| crystal | symmetry | case | functional | remark | result |
|---|---|---|---|---|---|
| Mg3ZnTe4 | P-43m | N on Te's site | r²SCAN+rVV10 with HSE06 band edges | further charges may be stable | unpaired-electron count n$_{unp}$ at a net charge of 0 1; unpaired-electron count n$_{unp}$ at a net charge of -1 0.00 |
| zinc-blende indium phosphide | - | Cd-vacancy pair (Cd$_{\mathrm{In}}$–V$_{\mathrm{In}}$) | DFT-HSE06 | Cd_In–v_In(0) can rearrange into a lower defect; the host may rearrange around Cd_In–v_In(0); Cd_In–v_In can rearrange into a lower defect; v_In(0) can rearrange into a lower defect; the host may rearrange around v_In(0); v_In can rearrange into a lower defect | binding energy (energy released on pairing) for Fermi energy at the valence band edge 2.06 eV; binding energy (energy released on pairing) for neutral pair from neutral constituents 2.06 eV |
| LiAlSi$_2$O$_6$ | C2/c, no. 15 | Si vacancy (V$_{\mathrm{Si}}$) | r²SCAN with HSE06 band edges | further charges may be stable | unpaired-electron count n$_{unp}$ at a net charge of +3 1; unpaired-electron count n$_{unp}$ at a net charge of +2 0.00; unpaired-electron count n$_{unp}$ at a net charge of +1 1; unpaired-electron count n$_{unp}$ at a net charge of 0 2; unpaired-electron count n$_{unp}$ at a net charge of -3 1; unpaired-electron count n$_{unp}$ at a net charge of -4 0.00 |
| CaReO$_4$Cl·2H$_2$O | Cmcm, no. 63 | (130) facet, terminated by O (out of ReO$_4$) over ClH$_2$, ReO$_3$ (out of ReO$_4$) and Ca, from the bulk band edges | DFT-r2SCAN | - | EA 4.33 eV |
| CaV$_{0.5}$Sn$_{0.5}$O$_3$ | Pnma, no. 62 | random alloy | r²SCAN+U | - | site-averaged size of the atomic-sphere spin moment on vanadium 0.78 μB |
| MgAl$_2$Se$_4$ | R$\bar{3}$m, no. 166 | Al-on-Se antisite defect (Al$_{\mathrm{Se}}$), Wyckoff position 6c at (0, 0, 0.12) | r²SCAN+rVV10 with HSE06 band edges | further charges may be stable | (+/-) charge transition level above the VBM 1.11 eV; (+/-) charge transition level below the CBM 0.97 eV |
| CdInPS | R3m, no. 160 | O at the P position (O$_{\mathrm{P}}$), in the growth limit that most favours this defect | r²SCAN+rVV10 with HSE06 band edges | - | ΔH$_f$ (E$_F$ = E$_{VBM}$ + E$_g$/2) 1.31 eV |
| ReTcS$_4$ | P$\bar{1}$, no. 2 | - | r²SCAN+rVV10 | - | volume per atom 18.3 Å³ per atom |
| lithium ditungstate (Li$_2$W$_2$O$_7$) | P$\bar{1}$, no. 2 | Li vacancy (V$_{\mathrm{Li}}$), site multiplicity 2, Wyckoff letter i, coordinates 0.31, 0.24, 0.4 | r²SCAN with HSE06 band edges | - | unpaired-electron count n$_{unp}$ at a net charge of +1 0.00; unpaired-electron count n$_{unp}$ at a net charge of 0 1; unpaired-electron count n$_{unp}$ at a net charge of -1 0.00 |
| Ba$_2$P$_7$Br | P2$_1$/m, no. 11 | (100) facet, terminated by Br over Ba and 2 P, from the bulk band edges | r²SCAN+rVV10 | - | EA 3.42 eV |
| Ba2CaUO6 | P21/c | (010) surface, ending in O over O and Ba2CaUO2, from the bulk band edges | DFT-r2SCAN | - | EA 3.41 eV |
| pentlandite-type Co$_8$RuS$_8$ | - | (110) facet, terminated by a half layer of Co$_4$S$_4$ over Co$_4$RuS$_4$ and Co$_4$S$_4$ | DFT-r2SCAN | - | surface energy γ 1.23 J m-2 |
| baddeleyite (zirconia) | - | Mg-H pair (Mg$_{\mathrm{Zr}}$–H$_{\mathrm{i}}$) | DFT-HSE06 | the host may rearrange around Mg_Zr–H_i(+1) | binding energy (energy released on pairing) for Mg$_{\mathrm{Zr}}^{0}$ + H$_{\mathrm{i}}^{+}$ ⇌ (Mg$_{\mathrm{Zr}}$–H$_{\mathrm{i}}$)$^{+}$ 0.43 eV |
| LiCuCO$_3$ | P2$_1$/c, no. 14 | N at the O position (N$_{\mathrm{O}}$), Wyckoff position 4e at (0.14, -0.0, 0.32) | r²SCAN with HSE06 band edges | further charges may be stable | 300 K emission peak width (FWHM) for capture of a CBM electron by the 0 charge state 0.56 eV |
| FeMo$_3$S$_4$ | P$\bar{1}$, no. 2 | (001) facet, terminated by Fe over S | DFT-r2SCAN | - | scalar surface stress ½ Tr f (positive if tensile) -1.1 N/m |
| argutite (germanium dioxide) | - | Sb-H pair (Sb$_{\mathrm{Ge}}$–H$_{\mathrm{i}}$) | DFT-r2SCAN | - | binding energy (energy released on pairing) for Sb$_{\mathrm{Ge}}^{+}$ + H$_{\mathrm{i}}^{+}$ ⇌ (Sb$_{\mathrm{Ge}}$–H$_{\mathrm{i}}$)$^{2+}$ -0.51 eV |
| Mg$_2$InPN$_4$ | Pmn2$_1$, no. 31 | Mg vacancy (V$_{\mathrm{Mg}}$), chemical potentials set by the host's decomposition products | r²SCAN with HSE06 band edges | - | defect formation energy at the valence band maximum (q = +4) 2.97 eV; defect formation energy at the valence band maximum (q = +1) 4.35 eV; defect formation energy at the valence band maximum (q = -1) 5.38 eV; defect formation energy at the valence band maximum (q = -2) 7.12 eV |
| ordered La$_3$GeTe$_{1.5}$Se$_{0.5}$ | C2/m, no. 12 | (100) facet, terminated by La over LaGeTe | r²SCAN+rVV10 | - | E$_{vac}$ − E$_F$ 3.02 eV |
| Ruddlesden-Popper strontium orthostannate | I4/mmm, no. 139 | O vacancy (V$_{\mathrm{O}}$), Wyckoff position 4e at (0, 0, 0.16) | DD-RSH-CAM | further charges may be stable | (2+/0) charge transition level above the VBM 3.97 eV; (2+/0) charge transition level below the CBM 2.07 eV |
| Ba5Ga5Sn | P-6m2 | (10-10) surface, ending in half a plane of Ba over 2 Ga | DFT-r2SCAN | - | E$_{vac}$ − E$_F$ 1.98 eV |
| Sc$_3$In$_3$ZrSe$_8$ | R$\bar{3}$m, no. 166 | Zr-on-Sc antisite defect (Zr$_{\mathrm{Sc}}$) | r²SCAN+rVV10 with HSE06 band edges | - | unpaired-electron count n$_{unp}$ at a net charge of 0 1 |
| quartz (silica) | P3$_2$21, no. 154 | oxygen–silicon divacancy (V$_{\mathrm{O}}$–V$_{\mathrm{Si}}$) | DFT-HSE06 | a lower state of v_O–v_Si(+2) may be missing; v_O–v_Si(+2) may not be converged | binding energy (energy released on pairing) for V$_{\mathrm{O}}^{2+}$ + V$_{\mathrm{Si}}^{0}$ ⇌ (V$_{\mathrm{O}}$–V$_{\mathrm{Si}}$)$^{2+}$ 3.62 eV |
| ErCuIn | P$\bar{6}$2m, no. 189 | (10$\bar{1}$0) facet, terminated by a half layer of ErCuIn over In | DFT-r2SCAN | - | E$_{vac}$ − E$_F$ 3.99 eV |
| ZrW$_4$O$_{12}$ | I4/mmm, no. 139 | (301) facet, terminated by O over a half layer of W and 2 O | DFT-r2SCAN | - | surface energy γ 1.00 J m-2 |